First-principles data

With r2SCAN, we obtain for a self-trapped hole (STH) in perovskite lanthanum scandate a trapping energy of 0.35 eV, a level above valence band of 1.16 eV, a distortion energy of 0.81 eV and a hopping barrier of 0.17 eV.
Calculations on monoclinic AcNO5H2 [P21] with r2SCAN+rVV10 yield an exfoliation energy of 60.5 meV/Å², an exfoliation energy of 89 meV/atom and an exfoliation energy without relaxing the layer of 81.0 meV/Å².
Calculations on migration of the H interstitial in fluorite-type nickel disilicide with r2SCAN (remark: The final single points moved r2SCAN's barrier by +0.24 eV, so it depends on the k-points, or on which electronic state a run finds) yield a migration barrier (in all three dimensions) of 0.31 eV.
With r2SCAN, we obtain for the (001) surface plane of tetragonal V3Sc2Si4 [P41212] (terminated by a half-occupied layer of V, with Sc beneath) a tensile surface stress averaged over directions of 1.0 N/m.
Calculations on an isolated Zn impurity in L21 AlFeCo2 with r2SCAN (remark: it replaces Al) yield a heat of solution at saturation of 0.42 eV and a change of volume of -0.4 Å³ per solute atom.
Calculations on a nearest-neighbor F_i–Nb_Zr pair in baddeleyite (zirconium dioxide) with r2SCAN (remark: Nb_Zr–F_i(+2) can rearrange into a lower defect; Nb_Zr–F_i(+2) is lower with its parts further apart; Nb_Zr–F_i can rearrange into a lower defect; the host may rearrange around Nb_Zr–F_i(+2); F_i(+1) can rearrange into a lower defect; F_i can rearrange into a lower defect) yield a binding energy (positive if they attract) (Nb_Zr(+1) + F_i(+1) → Nb_Zr–F_i(+2)) of -0.17 eV.
Calculations on the (20-1) surface plane of monoclinic Zn2Ba [C2/c] (Zn-terminated, with Ba beneath) with r2SCAN yield an outer atoms move out from slab middle (Zn) of -0.36 Å.
Calculations on the V_I defect in laurionite-type barium hydroxide iodide with r2SCAN+rVV10 with HSE06 band edges yield a unpaired electrons (charge +1) of 0.00, a unpaired electrons (charge 0) of 1 and a unpaired electrons (charge -1) of 0.00.